DFT results

crystal & space group & case & method & remark & result \\
\hline
Ag$_{23}$S$_{8}$Br$_{8}$Cl(2 1 0) surface & Pm, #6 & - & r²SCAN & perhaps lowered by a distortion & surface energy 0.2 J/m² \\
ZnTiN2 & Pna21 & - & HSE & - & calculated band gap 3.6 eV \\
SnV2I6 & R3m & (10-14) surface & r2SCAN+rVV10 & - & surface energy 0.2 J/m² \\
KNaLa$_{2}$V$_{2}$O$_{8}$ & P4mm, #99 & - & SCAN & - & density 5.05 g/cm³ \\
NaCaSnSbO$_{6}$ & R$\bar{3}$, #148 & - & r²SCAN & - & shear modulus 47.9 GPa; Young's modulus 124 GPa \\
BeCHF$_{2}$ & P$\bar{3}$m1, #164 & - & r2SCAN+rVV10 & - & magnetic moment 0.0 μB per atom \\
vanadium dioxide fluoride & P4/n, #85 & - & r2SCAN+rVV10 & - & calculated band gap 2.0 eV \\
NaSnP & P63mc & - & the RPA on parting layers (on PBEsol's orbitals, with r2SCAN+rVV10's spacing and relaxation) & - & exfoliation energy by the RPA 65.2 meV/Å² \\